First-principles data

With AM05, we obtain for Al_Cu in L12 AuCu₃ (Pm3̄m) (substituted fraction x = 1/24) (remark: doubtful) an electronic DOS in a window of about ±0.4 eV centered on the Fermi energy of 0.306 states/eV per atom.
Calculations on Y₄BSe₃ (Cmmm) with HSEsol yield a bulk modulus B0 of 86 GPa.
Calculations on Sc₂Hf₂N₃ (P1̄) with DFT-PBEsol yield an electronic DOS in a window of about ±0.4 eV centered on the Fermi energy of 0.312 states/eV per atom.
With SevenNet-0 (machine-learned potential), we obtain for a NbCoGe(110) slab (F4̄3m) (thickness t = 6.0 Å) a surface energy γ of 1.63 J/m2.